OFR2 run on Fe5Ni7 (Cmmm) finished: calculated electronic band gap = 0.00 eV
mBEEF run on Ga3Al5N7As (#8), neutral vacancy on the N sublattice (site 6 of 7), cell size N_atoms = 32 finished: density of states within about 0.4 eV of the Fermi energy = 0.085 states/eV per atom
DFT (PBEsol) run on LiBC (#187) finished: stiffness matrix element C33 = 201.9 GPa, stiffness matrix element C44 = 41.18 GPa, Poisson's ratio from the Hill-averaged bulk and shear moduli = 0.190
HISS run on BaInTeO6 (P312) finished: calculated electronic band gap = 0.00 eV
r2SCAN meta-GGA run on BaSi2 (#12), (010) slab, film thickness 10.4 Å finished: E_vac − EF = 3.37 eV
r2SCAN meta-GGA run on NdRu2CP (Cmcm) finished: density of states within about 0.4 eV of the Fermi energy = 0.483 states/eV per atom, spin polarisation of the electronic states near the Fermi level = 20.35 %, largest single-site spin moment (m_max) = 2.752 μ_B
EV93 run on Sr2ZnO2I2 (#139), 2D form, thickness of 2 layers finished: E_vac − E_CBM = 2.95 eV
vdW-DF-cx run on Ti3WO8 (#3) (remark: doubtful: it includes the strain energy of another functional's geometry) finished: formation energy per atom = -2.97 eV atom⁻¹
r2SCAN meta-GGA run on Li2CdGe (#225) finished: density of states within about 0.4 eV of the Fermi energy = 0.258 states/eV per atom
r2SCAN meta-GGA run on Cu2LaSbO2SSe (#44) finished: atomic volume = 16.7 Å3/atom
DFT (PBEsol) run on RuIr2Cu2Al4 (#5), Mn replacing Ru, 1 out of 4 finished: ΔE_sub = -0.77 eV
DFT (PBEsol) run on ordered Mg0.125Zn0.875Se0.125Te0.875 (#25) finished: formation energy per atom = -0.49 eV atom⁻¹
r2SCAN meta-GGA run on trigonal GeSb4Te7, Al replacing Sb (site 2 of 2), 1 out of 16 (remark: doubtful: it includes the strain energy of another functional's geometry) finished: ΔE_sub = -0.68 eV
HISS run on Co4ZnGa3 (#123), (110) slab, film thickness 8.0 Å finished: density of states within about 0.2 eV of the Fermi energy = 0.184 states/eV per atom, spin polarisation of the electronic states near the Fermi level = 28.07 %, largest single-site spin moment (m_max) = 1.801 μ_B
HSE06 hybrid DFT run on Mg8Rh2Au (#2), neutral vacancy on the Mg sublattice (next to 1 Au, 6 Mg and 3 Rh), 33-atom simulation cell, with respect to the elemental phases (remark: doubtful: it includes the strain energy of another functional's geometry) finished: defect formation enthalpy ΔHf = 1.13 eV
MACE-MPA-0 (machine-learned potential) run on CaSn4O9 (#5) finished: formation energy per atom = -1.89 eV atom⁻¹
r2SCAN meta-GGA run on Hf3PtCu2Zn3 (#189), (10-10) slab, film thickness 17.7 Å finished: density of states within about 0.2 eV of the Fermi energy = 0.759 states/eV per atom
HSEsol run on Ba6Ni5O15 (#155), As replacing Ni (site 2 of 3), 1 out of 5 finished: calculated HOMO-LUMO gap = 1.654 eV, net spin magnetic moment per cell = 3 μ_B, largest single-site spin moment (m_max) = 1.668 μ_B
vdW-DF-C09 run on Y2ZnAl (#225), (110) slab, film thickness 12.6 Å finished: density of states within about 0.2 eV of the Fermi energy = 0.975 states/eV per atom
r2SCAN meta-GGA run on ZrNbNi2Si4 (P4mm) finished: atomic volume = 14.4 Å3/atom
r2SCAN meta-GGA run on MgYAg (#189) finished: calculated electronic band gap = 0.00 eV
r2SCAN meta-GGA run on ordered PbS0.375Se0.5Te0.125 (#123), Br replacing Se (site 2 of 2), 1 out of 8 finished: length of lattice vector a = 4.379 Å, length of lattice vector c = 24.65 Å, mean dopant-site bond length (CN = 6) = 3.154 Å, ΔV/V (per-atom volumes) = 1.179 %
DFT (PBEsol) run on Ag3SbF12 (#2), neutral vacancy on the Ag sublattice (2-fold site), cell size N_atoms = 32 finished: net spin magnetic moment per cell = 1 μ_B, largest single-site spin moment (m_max) = 0.445 μ_B
r2SCAN meta-GGA run on NpS (Fm-3m), (001) surface, 8.1 Å film finished: E_vac − EF = 2.37 eV